Computed values

| compound | space group | theory | remark | K/G | P-wave velocity V$_{P}$ [km s⁻¹] | shear sound velocity [km s⁻¹] | average sound speed v$_{avg}$ [km s⁻¹] | Debye temperature (Θ$_{D}$) [K] | minimum phonon thermal conductivity [W/mK] |
|---|---|---|---|---|---|---|---|---|---|
| Y$_{2}$CoIr$_{3}$ | R$\bar{3}$m | DFT-r2SCAN | metallic, and in good metals electrons carry most of the heat | 2.47 | 4.64 | 2.38 | 2.66 | 307 | 0.78 |
| P$_{2}$H | C2/m | r²SCAN+rVV10 | - | 1.47 | 4.53 | 2.71 | 2.99 | 348 | 0.84 |
| Sr$_{8}$Ni | Fm$\bar{3}$m | DFT-r2SCAN | metallic, and in good metals electrons carry most of the heat | 1.84 | 2.83 | 1.59 | 1.77 | 143 | 0.25 |
| Er$_{3}$Au$_{3}$Sb$_{4}$ | I$\bar{4}$3d | DFT-r2SCAN | - | 2.07 | 3.66 | 1.99 | 2.22 | 229 | 0.51 |
| KGa | Pnma | DFT-r2SCAN | metallic, and in good metals electrons carry most of the heat | 2.13 | 3.27 | 1.76 | 1.96 | 177 | 0.35 |
| Ca$_{2}$Ge$_{2}$Si | C2/m | DFT-r2SCAN | metallic, and in good metals electrons carry most of the heat | 1.60 | 5.04 | 2.94 | 3.26 | 342 | 0.75 |
| LuCd3 | Cmcm | DFT-r2SCAN | metallic, and in good metals electrons carry most of the heat | 2.06 | 3.39 | 1.84 | 2.06 | 217 | 0.49 |
| C$_{4}$H$_{6}$BF$_{4}$LiO$_{2}$ | P2$_{1}$2$_{1}$2$_{1}$ | r²SCAN+rVV10 | - | 2.10 | 3.24 | 1.75 | 1.95 | 275 | 0.84 |
| SrAg$_{2}$F$_{6}$ | Cmcm | DFT-r2SCAN | - | 3.05 | 3.43 | 1.64 | 1.84 | 218 | 0.59 |
| SrSnF$_{6}$ | P312 | DFT-r2SCAN | - | 2.28 | 3.25 | 1.71 | 1.91 | 221 | 0.56 |
| Sc$_{8}$CO$_{3}$S$_{3}$ | R$\bar{3}$m | DFT-r2SCAN | metallic, and in good metals electrons carry most of the heat | 1.47 | 7.87 | 4.70 | 5.20 | 630 | 1.6 |
| Sc6P2O | P21/c | DFT-r2SCAN | metallic, and in good metals electrons carry most of the heat | 1.52 | 7.08 | 4.19 | 4.64 | 528 | 1.3 |
| LaY4Mg5 | P4/mmm | DFT-r2SCAN | metallic, and in good metals electrons carry most of the heat | 1.90 | 4.40 | 2.45 | 2.73 | 266 | 0.56 |
| Zr$_{2}$IrPt$_{3}$Si$_{4}$ | P$\bar{4}$m2 | DFT-r2SCAN | metallic, and in good metals electrons carry most of the heat | 2.15 | 5.46 | 2.92 | 3.26 | 386 | 0.99 |
| BaRh$_{2}$In$_{5}$ | Immm | DFT-r2SCAN | metallic, and in good metals electrons carry most of the heat | 2.32 | 3.49 | 1.83 | 2.04 | 210 | 0.48 |
| La$_{5}$PtZn$_{4}$ | P4/mmm | DFT-r2SCAN | metallic, and in good metals electrons carry most of the heat | 2.45 | 3.40 | 1.75 | 1.96 | 197 | 0.44 |
| YZnAsS | R$\bar{3}$m | DFT-r2SCAN | - | 2.77 | 4.57 | 2.26 | 2.54 | 269 | 0.64 |
| Ca$_{3}$Ni$_{8}$Zn | R3m | DFT-r2SCAN | metallic, and in good metals electrons carry most of the heat | 2.47 | 5.20 | 2.67 | 2.99 | 367 | 1.0 |
| Sr3Rh4Sn4 | I-43m | DFT-r2SCAN | metallic, and in good metals electrons carry most of the heat | 2.67 | 4.25 | 2.12 | 2.38 | 245 | 0.56 |
| Ni$_{3}$TeO$_{8}$ | P2 | r²SCAN+U | - | 2.11 | 6.86 | 3.70 | 4.13 | 573 | 1.7 |
| C$_{12}$H$_{4}$B$_{2}$Br$_{2}$Cl$_{4}$ | C2/c | r²SCAN+rVV10 | - | 1.97 | 3.04 | 1.67 | 1.87 | 228 | 0.60 |
| C$_{5}$H$_{6}$O$_{4}$Zn | P2/c | r²SCAN+rVV10 | - | 2.28 | 3.79 | 2.00 | 2.23 | 318 | 0.99 |
| PtSeS | P21/m | r²SCAN+rVV10 | - | 1.48 | 3.23 | 1.93 | 2.13 | 234 | 0.53 |
| Sc4HfZr | C2/c | DFT-r2SCAN | metallic, and in good metals electrons carry most of the heat | 1.80 | 4.77 | 2.70 | 3.00 | 309 | 0.68 |